DFT results

Crystal & Case & Theory & Atom-to-midplane distance of the sheet [angstrom] & net Bader charge of Na [e] & Hirshfeld magnetic moment of Na [Bohr magnetons] & Total spin moment M_tot [Bohr magnetons] & Shortest Na-W distance [angstrom] & Structural deformation energy of the sheet [eV] \\
\hline
Na adatom on free-standing 1H-WSe2 monolayer with a WSe_6 vacancy, one W removed with all six nearest Se & at the highest point of the minimum-energy path through the sheet & r2SCAN+rVV10 & 0.00 & 0.79 & 0.01 & 1 & 3.24 & 0.07 \\